Calculated properties

Mo₂NiAl₉ [P1]; r2SCAN; D(E) averaged from about 0.4 eV below to about 0.4 eV above EF: 0.439 states/eV per atom
chalcopyrite ZnGeAs₂, Ti_Zn, 1 in 8; PBEsol; substitutional energy: 0.7 eV
CdHgS₂ [I-42d], (110)-oriented surface, 4.1 Å film; r2SCAN; electron affinity (EA): 4.0 eV
Zr₂Ni₂GeSb [I-42d]; SevenNet-l3i5 (machine-learned potential); Voigt–Reuss–Hill shear modulus: 38.37 GPa; Hill Young's modulus EH: 105.3 GPa; C11: 203.2 GPa; C12: 102.6 GPa; C13: 103.4 GPa; C33: 205.9 GPa
YScPd₂ [P4/mmm], (110)-oriented surface, 9.5 Å film; MS-PBEl (remark: doubtful: it includes the strain energy of another functional's geometry); surface energy per unit area: 1.1 J m⁻²
Sr-hardystonite (Sr₂ZnSi₂O₇), B_Si, 1 in 8; r2SCAN+rVV10; cell spin magnetic moment: 1 μB; largest atomic spin magnetic moment: 0.547 μB
WRh₈, (110) surface slab, about 11 Å thick ({100} on the underlying cubic axes); r2SCAN; work function φ: 4.8 eV
AlB2PAs2 [Imm2], (100) surface, 5.3 Å film; HSE12s; calculated bandgap: 0.2 eV
LuScH₂O₂Se₂ [Pm]; BEEF-vdW; effective mass of electrons: 1.30 m_e
Fe6IrSn [C2/m]; HSE06; net magnetic moment μ: 2.4 μB per atom
Ag₃Br₂Cl₂ [P-1]; HSE06; D(E) averaged from about 0.2 eV below to about 0.2 eV above EF: 0.228 states/eV per atom
WMo3Se5Te3 [Pm]; r2SCAN+rVV10; a-axis length: 5.868 Å; b-axis length: 3.392 Å; unit-cell parameter c: 13.54 Å
Y₄CS₃ [I4/mmm], (100)-oriented surface, 8.1 Å film; r2SCAN; surface energy per unit area: 0.7 J m⁻²
tetragonal AgGaS₂, In_Ga, 25% In; HSE06; a-axis length: 5.806 Å; unit-cell parameter c: 10.68 Å; average bond length at the dopant site (4 nearest neighbors): 2.461 Å; relative change in volume per atom: 3.387 %
AlOCl [Pca21], sheet, 1 layer; HSE06+D3 (remark: doubtful); mh* (harmonic average over directions): 1.463 m_e
Y₂PdGe [Amm2]; PBEsol; bulk modulus B0: 88 GPa
Zr₃Co₂In₃ [P31m]; r2SCAN; a-axis length: 7.257 Å; unit-cell parameter c: 3.297 Å
Cs₂TeI₄ [I4/mmm]; WC; mh* (harmonic average over directions): 4.215 m_e
TiNb [P4/mmm]; r2SCAN; mean atomic volume: 17 Å³ per atom
Mo₃W₃Ir₄Ni₂ [Imm2]; MACE-MPA-0 (machine-learned potential); mean atomic volume: 14 Å³ per atom
HfCrP [P-62m], (10-10)-oriented surface, 5.7 Å film; PBEsol; surface energy per unit area: 2.6 J m⁻²
In₂PAs [Cm], neutral As_In (site 2 of 4), 32-atom cell, from the pure elements; PBEsol; formation energy E_f: 1.7 eV
Au₂CuIn₂Sn [P-4m2], Pd_Cu, 1 in 4; r2SCAN+SOC; D(E) averaged from about 0.4 eV below to about 0.4 eV above EF: 0.373 states/eV per atom
CsPbInCl₆ [P312]; HSE06; a-axis length: 7.216 Å; unit-cell parameter c: 7.543 Å